First-principles data

Calculations on a freestanding sheet of GeBi2STe3 (uniaxial strain of +1.5% in the sheet plane, transverse to the shortest primitive vector) with DFT (LDA) yield an energy relative to the unstrained cell of 1.048 meV/atom and a uniaxial stress, positive in tension of 1.214 N/m. Calculations on tetragonal ordered Mg0.5Cd0.25Zn0.25O (P4/mmm) (biaxially strained by +1.5% in the (001) plane) with SevenNet-l3i5 (machine-learned potential) yield an energy relative to the unstrained cell of 3.471 meV/atom and a mean in-plane stress, positive in tension of 3.239 GPa. Calculations on trigonal ordered CdSe0.5Te0.5 (P3m1) (biaxially strained by +1.6% in the (0001) plane) with bond-order (force field) yield an energy relative to the unstrained cell of 4.155 meV/atom and a mean in-plane stress, positive in tension of 1.309 GPa. Calculations on KCo2In9 (P6/mmm) (+3% biaxial strain in the (10-10) plane, other dimensions held) with MACE-MPA-0 (machine-learned potential) yield an energy relative to the unstrained cell of 11.78 meV/atom and a mean in-plane stress, positive in tension of 2.364 GPa. With SevenNet-l3i5+D3(BJ) (machine-learned potential), we obtain for orthorhombic ordered In0.5Al0.5P0.5Sb0.5 (Pmm2) (biaxially strained by +0.75% in the (010) plane) an energy relative to the unstrained cell of 1.081 meV/atom and a mean in-plane stress, positive in tension of 0.851 GPa. Calculations on graphite (C) (P63/mmc) (+3% biaxial strain in the (0001) plane, other dimensions held) with DFT (LDA) yield an energy relative to the unstrained cell of 56.16 meV/atom and a mean in-plane stress, positive in tension of 34.18 GPa. Calculations on MnFeNi6 (P4/mmm) (+3% uniaxial strain along [001]) with SevenNet-0 (machine-learned potential) yield an energy relative to the unstrained cell of 3.811 meV/atom and a uniaxial stress, positive in tension of 3.807 GPa. Calculations on tetragonal Zn5AgNi4 (P4/mmm) (uniaxial [110] strain of -0.75%) with PET-OMat-S (machine-learned potential) yield an energy relative to the unstrained cell of 0.142 meV/atom and a uniaxial stress, positive in tension of -0.488 GPa. With DFT-r2SCAN, we obtain for orthorhombic ordered Hf0.75Zr0.25O2 (Amm2) (uniaxial [010] strain of -2.4%) (remark: doubtful: it includes the strain energy of another functional's geometry) an energy relative to the unstrained cell of 6.474 meV/atom. Calculations on GeBr4 (P-43m) (+4.5% biaxial strain in the (001) plane) with r2SCAN+D3(BJ) yield an energy relative to the unstrained cell of 3.560 meV/atom and a mean in-plane stress, positive in tension of 0.338 GPa. With SevenNet-l3i5 (machine-learned potential), we obtain for IrPtCo2Cu2 (P3m1) (+1.5% uniaxial strain along [0001]) an energy relative to the unstrained cell of 2.306 meV/atom and a uniaxial stress, positive in tension of 3.846 GPa. Calculations on orthorhombic ZnGeCSe (I2_12_12_1) (biaxially strained by +4.5% in the (100) plane) with SevenNet-l3i5 (machine-learned potential) yield an energy relative to the unstrained cell of 22.14 meV/atom and a mean in-plane stress, positive in tension of 4.371 GPa. With PET-MAD-S 1.6+D3(BJ) (machine-learned potential), we obtain for rhombohedral WTiLi2F12 (R-3m) (biaxially strained by +3% in the (0001) plane) an energy relative to the unstrained cell of 4.661 meV/atom and a mean in-plane stress, positive in tension of 1.585 GPa. With DFT-PBE, we obtain for orthorhombic TiSi2O6 (C222) (biaxially strained by +2% in the (001) plane) an energy relative to the unstrained cell of 4.105 meV/atom and a mean in-plane stress, positive in tension of 2.139 GPa. With DFT-PBE, we obtain for Cs2Li2SiO4 (P-1) (-2.4% biaxial strain in the (100) plane) an energy relative to the unstrained cell of 5.009 meV/atom and a mean in-plane stress, positive in tension of -1.891 GPa. Calculations on rhombohedral ordered Cd0.5Zn0.5S (R3m) (biaxially strained by -1.5% in the (10-10) plane) with Stillinger-Weber (force field) yield an energy relative to the unstrained cell of 4.847 meV/atom and a mean in-plane stress, positive in tension of -2.384 GPa. With DFT-PBE, we obtain for scheelite-type HfGeO4 (uniaxial [110] strain of +1.5%) an energy relative to the unstrained cell of 1.931 meV/atom and a uniaxial stress, positive in tension of 3.894 GPa. Calculations on orthorhombic ordered In0.5Al0.5As0.5Sb0.5 (Pmm2) (biaxially strained by +1.5% in the (100) plane) with r2SCAN+D3(BJ) yield an energy relative to the unstrained cell of 4.652 meV/atom and a mean in-plane stress, positive in tension of 1.758 GPa. Calculations on SiGe (R-3m) (-0.5% biaxial strain in the (0001) plane) with Tersoff (force field) yield an energy relative to the unstrained cell of 0.674 meV/atom and a mean in-plane stress, positive in tension of -1.021 GPa. Calculations on MgCd3Te4 (Cm) (+2.4% biaxial strain in the (010) plane) with DFT-PBEsol yield an energy relative to the unstrained cell of 7.103 meV/atom and a mean in-plane stress, positive in tension of 1.482 GPa. Calculations on InAlB2N4 (Pm) (+1% biaxial strain in the (010) plane) with DFT-r2SCAN yield an energy relative to the unstrained cell of 2.738 meV/atom and a mean in-plane stress, positive in tension of 4.554 GPa. With DFT-PBEsol, we obtain for orthorhombic Ga3AsSb2 (Imm2) (uniaxial [010] strain of +0.5%) an energy relative to the unstrained cell of 0.171 meV/atom and a uniaxial stress, positive in tension of 0.436 GPa. Calculations on cotunnite HfO2 (Pnma) (biaxially strained by -2.25% in the (100) plane) with PET-MAD-S 1.6 (machine-learned potential) yield an energy relative to the unstrained cell of 14.72 meV/atom and a mean in-plane stress, positive in tension of -11.32 GPa. With GFN1-xTB (tight binding), we obtain for alpha-Si3N4 (uniaxial [0001] strain of +1.2%) an energy relative to the unstrained cell of 1.446 meV/atom and a uniaxial stress, positive in tension of 3.294 GPa. Calculations on monoclinic ordered CuScS1.5Se0.5 (C2) (uniaxial [100] strain of -1%) with DFT-PBEsol yield an energy relative to the unstrained cell of 0.135 meV/atom. With MACE-MPA-0 (machine-learned potential), we obtain for tetragonal ordered Ba0.5Sr0.5ZrO3 (P4/mmm) (sheared by +5.4% between the [100] and [001] axes) an energy relative to the unstrained cell of 10.01 meV/atom and a shear stress of 3.943 GPa. With DFT-PBE, we obtain for tetragonal ordered Cd0.5Zn0.5O (P-4m2) (uniaxial [100] strain of +0.75%) an energy relative to the unstrained cell of 0.175 meV/atom. Calculations on orthorhombic Ti2ZrPb3O9 (Pmm2) (biaxially strained by +1% in the (001) plane) with DFT-PBE yield an energy relative to the unstrained cell of 0.948 meV/atom and a mean in-plane stress, positive in tension of 0.841 GPa. With DFT-PBE, we obtain for BaNCTeCl (P21/m) (-1.2% biaxial strain in the (100) plane) an energy relative to the unstrained cell of 0.876 meV/atom and a mean in-plane stress, positive in tension of -0.350 GPa. Calculations on cubic Mg3Sb2P4 (P-43m) (biaxially strained by +3.6% in the (001) plane) with DFT-PBEsol (remark: doubtful) yield an energy relative to the unstrained cell of 12.20 meV/atom. Calculations on rhombohedral Ni3PtFe3 (R3m) (biaxially strained by -1.2% in the (0001) plane) with EAM (force field) yield an energy relative to the unstrained cell of 3.448 meV/atom and a mean in-plane stress, positive in tension of -4.067 GPa. With MACE-MPA-0 (machine-learned potential), we obtain for rhombohedral NiCo2RuSi8 (R3m) (uniaxial ε_[1-100] = -3%, ε_⊥ = 0) an energy relative to the unstrained cell of 9.549 meV/atom and a uniaxial stress, positive in tension of -7.718 GPa.